DFT results

1. KAuBr3 (C2/m): r2SCAN+SOC (remark: doubtful) hole effective mass (harmonic mean over directions) 0.677 m₀
2. SrZnBiH (P3m1): r2SCAN+D4 hole effective mass (harmonic mean over directions) 0.100 m₀
3. ordered Mg0.6Hg0.4Se0.1S0.1Te0.8 (Pm, No. 6): TASK hole effective mass (harmonic mean over directions) 0.290 m₀
4. Al2Ge2O7 (C2/c, No. 15): TPSS hole effective mass (harmonic mean over directions) 4.749 m₀
5. ordered Hf0.6Zr0.4S0.4Se1.6 (Cm, No. 8), two-dimensional crystal, 2-layer slab: rVV10 hole effective mass (harmonic mean over directions) 0.198 m₀
6. HfSn3S4Se4 (Cm, No. 8): r2SCAN+D3(BJ) hole effective mass (harmonic mean over directions) 0.584 m₀
7. Sr3SiO (Imma, No. 74): MS1 hole effective mass (harmonic mean over directions) 0.184 m₀
8. ordered PdGeS2Te0.5Se0.5 (Cm, No. 8): DFT-LDA hole effective mass (harmonic mean over directions) 0.995 m₀
9. Bi2VSbO8 (I-4): optB88-vdW hole effective mass (harmonic mean over directions) 1.273 m₀
10. Ga4AlP3As2 (R3m): r2SCAN+SOC hole effective mass (harmonic mean over directions) 0.198 m₀
11. ordered KScTe0.5Se0.5S (Cm, No. 8): DFT (PBEsol) hole effective mass (harmonic mean over directions) 0.338 m₀, G_Hill 25.69 GPa, isotropic Young's modulus in the Voigt–Reuss–Hill (VRH) scheme 63.94 GPa, highest zone-center phonon frequency of the computed cell 295.2 cm⁻¹, E_mix (ref. KScTeS and KScSeS, both C2/m) 4.809 meV/atom, Poisson's ratio from the Hill-averaged bulk and shear moduli 0.244
12. CsRbH2BrCl3 (C2): r2SCAN meta-GGA hole effective mass (harmonic mean over directions) 1.734 m₀, G_Hill 5.36 GPa, isotropic Young's modulus in the Voigt–Reuss–Hill (VRH) scheme 14.11 GPa, E_mix (ref. CsRbH2Cl4 and CsRbH2Br4, both I422) -0.541 meV/atom, Poisson's ratio from the Hill-averaged bulk and shear moduli 0.318, polycrystalline longitudinal sound velocity 2.654 km/s